Simulation summary

Crystal	Space group	Functional	Result
Hf₃B₄	Immm	r²SCAN	degree of current spin polarization (negative when minority-spin dominated) 0.00 %; smallest principal plasma frequency 3.31 eV; maximum plasma frequency over all directions 5.65 eV; resistivity–mean free path product 16.3 10⁻¹⁶ Ω m²; resistivity times electron mean free path along the axis where the product is smallest 9.8 10⁻¹⁶ Ω m²; worst-axis ρλ product 26.6 10⁻¹⁶ Ω m²
tetragonal dichromium boride	-	r²SCAN	degree of current spin polarization (negative when minority-spin dominated) 0.00 %; smallest principal plasma frequency 3.48 eV; maximum plasma frequency over all directions 5.31 eV; resistivity–mean free path product 9.2 10⁻¹⁶ Ω m²; resistivity times electron mean free path along the axis where the product is smallest 5.6 10⁻¹⁶ Ω m²; worst-axis ρλ product 13.5 10⁻¹⁶ Ω m²
Hf4InC3	P63/mmc	r²SCAN	degree of current spin polarization (negative when minority-spin dominated) 0.00 %; smallest principal plasma frequency 1.70 eV; maximum plasma frequency over all directions 3.85 eV; resistivity–mean free path product 27.4 10⁻¹⁶ Ω m²; resistivity times electron mean free path along the axis where the product is smallest 20.4 10⁻¹⁶ Ω m²; worst-axis ρλ product 87.5 10⁻¹⁶ Ω m²
RuPt₃	P4/nmm	r²SCAN	degree of current spin polarization (negative when minority-spin dominated) 0.00 %; smallest principal plasma frequency 4.82 eV; maximum plasma frequency over all directions 7.64 eV; resistivity–mean free path product 5.5 10⁻¹⁶ Ω m²; resistivity times electron mean free path along the axis where the product is smallest 4.5 10⁻¹⁶ Ω m²; worst-axis ρλ product 10.1 10⁻¹⁶ Ω m²
InGe₂SbTe₅	P3m1	r2SCAN+rVV10	degree of current spin polarization (negative when minority-spin dominated) 0.00 %; r.m.s. velocity on the Fermi surface 2.87 10⁵ m/s; smallest principal plasma frequency 1.48 eV; resistivity–mean free path product 59.3 10⁻¹⁶ Ω m²; resistivity times electron mean free path along the axis where the product is smallest 57.2 10⁻¹⁶ Ω m²; worst-axis ρλ product 64.1 10⁻¹⁶ Ω m²
Cs₂Sb₃Te₆	C2/m	r2SCAN+rVV10	degree of current spin polarization (negative when minority-spin dominated) 0.00 %; r.m.s. velocity on the Fermi surface 3.49 10⁵ m/s; smallest principal plasma frequency 0.43 eV; resistivity–mean free path product 52.0 10⁻¹⁶ Ω m²; resistivity times electron mean free path along the axis where the product is smallest 35.1 10⁻¹⁶ Ω m²; worst-axis ρλ product 909.1 10⁻¹⁶ Ω m²
Y₅Au₂	C2/c	r²SCAN	degree of current spin polarization (negative when minority-spin dominated) 0.00 %; smallest principal plasma frequency 1.08 eV; maximum plasma frequency over all directions 1.83 eV; resistivity–mean free path product 44.2 10⁻¹⁶ Ω m²; resistivity times electron mean free path along the axis where the product is smallest 29.8 10⁻¹⁶ Ω m²; worst-axis ρλ product 72.6 10⁻¹⁶ Ω m²
Ta₃Mo	Fm-3m	r²SCAN	degree of current spin polarization (negative when minority-spin dominated) 0.00 %; smallest principal plasma frequency 8.36 eV; maximum plasma frequency over all directions 8.36 eV; resistivity–mean free path product 5.0 10⁻¹⁶ Ω m²; resistivity times electron mean free path along the axis where the product is smallest 5.0 10⁻¹⁶ Ω m²; worst-axis ρλ product 5.0 10⁻¹⁶ Ω m²
Nb3C	P6322	r²SCAN	degree of current spin polarization (negative when minority-spin dominated) 0.00 %; smallest principal plasma frequency 2.71 eV; maximum plasma frequency over all directions 4.62 eV; resistivity–mean free path product 15.1 10⁻¹⁶ Ω m²; resistivity times electron mean free path along the axis where the product is smallest 8.6 10⁻¹⁶ Ω m²; worst-axis ρλ product 24.2 10⁻¹⁶ Ω m²
zirconium monogermanide (ZrGe)	Pnma	r²SCAN	degree of current spin polarization (negative when minority-spin dominated) 0.00 %; smallest principal plasma frequency 2.29 eV; maximum plasma frequency over all directions 2.45 eV; resistivity–mean free path product 45.6 10⁻¹⁶ Ω m²; resistivity times electron mean free path along the axis where the product is smallest 44.2 10⁻¹⁶ Ω m²; worst-axis ρλ product 47.7 10⁻¹⁶ Ω m²
A15 Mo₃Os	-	r²SCAN	degree of current spin polarization (negative when minority-spin dominated) 0.00 %; smallest principal plasma frequency 5.09 eV; maximum plasma frequency over all directions 5.09 eV; resistivity–mean free path product 8.3 10⁻¹⁶ Ω m²; resistivity times electron mean free path along the axis where the product is smallest 8.3 10⁻¹⁶ Ω m²; worst-axis ρλ product 8.3 10⁻¹⁶ Ω m²
CuAu-type MnRh	-	r²SCAN	degree of current spin polarization (negative when minority-spin dominated) 0.00 %; smallest principal plasma frequency 3.08 eV; maximum plasma frequency over all directions 4.73 eV; resistivity–mean free path product 12.1 10⁻¹⁶ Ω m²; resistivity times electron mean free path along the axis where the product is smallest 8.9 10⁻¹⁶ Ω m²; worst-axis ρλ product 22.9 10⁻¹⁶ Ω m²
CuAsTe	Pnma	r2SCAN+rVV10	degree of current spin polarization (negative when minority-spin dominated) 0.00 %; r.m.s. velocity on the Fermi surface 4.00 10⁵ m/s; smallest principal plasma frequency 1.75 eV; resistivity–mean free path product 64.0 10⁻¹⁶ Ω m²; resistivity times electron mean free path along the axis where the product is smallest 59.2 10⁻¹⁶ Ω m²; worst-axis ρλ product 69.2 10⁻¹⁶ Ω m²
YAl₂Ge₂	P-3m1	r²SCAN	degree of current spin polarization (negative when minority-spin dominated) 0.00 %; smallest principal plasma frequency 1.81 eV; maximum plasma frequency over all directions 5.78 eV; resistivity–mean free path product 18.0 10⁻¹⁶ Ω m²; resistivity times electron mean free path along the axis where the product is smallest 12.9 10⁻¹⁶ Ω m²; worst-axis ρλ product 92.4 10⁻¹⁶ Ω m²
In₃Se₂	R-3m	r2SCAN+rVV10	degree of current spin polarization (negative when minority-spin dominated) 0.00 %; r.m.s. velocity on the Fermi surface 7.81 10⁵ m/s; smallest principal plasma frequency 3.60 eV; resistivity–mean free path product 27.9 10⁻¹⁶ Ω m²; resistivity times electron mean free path along the axis where the product is smallest 26.5 10⁻¹⁶ Ω m²; worst-axis ρλ product 31.2 10⁻¹⁶ Ω m²
Mg₂Pt₂Ga	Immm	r²SCAN	degree of current spin polarization (negative when minority-spin dominated) 0.00 %; smallest principal plasma frequency 5.06 eV; maximum plasma frequency over all directions 8.62 eV; resistivity–mean free path product 11.5 10⁻¹⁶ Ω m²; resistivity times electron mean free path along the axis where the product is smallest 7.3 10⁻¹⁶ Ω m²; worst-axis ρλ product 19.4 10⁻¹⁶ Ω m²